{"compound": "ring opening of adsorbed cyclo[C(CF3)CHC(CF3)OSiO] to SiOC(CF3)(CHC(CF3)(O))* on Ir(111)", "method": "harmonic transition-state theory on rev-vdW-DF2", "remark": "this method missed its lab check on barriers", "log10 of the forward rate coefficient in s⁻¹ at 200 °C": 7.3, "log10 of the forward rate coefficient in s⁻¹ at 300 °C": 8.2, "log10 of the forward rate coefficient in s⁻¹ at 400 °C": 8.8, "log10(k_rev/s⁻¹) at 300 °C": 10.4}
{"compound": "reaction Ru(EtCp)2* → Ru(EtCp)* + (EtCp)* on Ru(10-15) precovered with 5.9 O per nm²", "system": "1.69 nm² cell", "method": "harmonic transition-state theory on RPBE//rev-vdW-DF2", "remark": "the layer rearranges into a higher form than its reference, and a lower one may exist; an adsorbate's ring lies on the surface, and has nearly left its metal; an adsorbed state may be short-lived; the search may have missed a lower arrangement of the layer; may be too fast, as any rise to the separated fragments isn't counted; the reactant is unbound in this method, so this means little", "log10 of the forward rate coefficient in s⁻¹ at 200 °C": 9.7, "log10 of the forward rate coefficient in s⁻¹ at 300 °C": 10.3, "log10 of the forward rate coefficient in s⁻¹ at 400 °C": 10.8}
{"compound": "*MoO2Cl2 → *MoO2Cl + *Cl on CO*-precovered Mo(110), 7.1 CO* nm⁻²", "system": "1.12 nm² cell", "method": "harmonic transition-state theory on RPBE//rev-vdW-DF2", "remark": "it may split as it lands; may be too fast, as any rise to the separated fragments isn't counted", "log10 of the forward rate coefficient in s⁻¹ at 200 °C": 12.4, "log10 of the forward rate coefficient in s⁻¹ at 300 °C": 12.5, "log10 of the forward rate coefficient in s⁻¹ at 400 °C": 12.5}